When the gas-phase abstraction NbH3Cp2 + NH2 → NbH2Cp2 + NH3 is calculated with ωB97X-D3(BJ), the reacting Nb-H bond length in reactant 1 is 1.74 Å, the Nb-H Mayer BO (reacting bond, reactant 1) is 0.85 and the Hirshfeld stockholder charge of the first reactant's niobium atom is 0.41 e.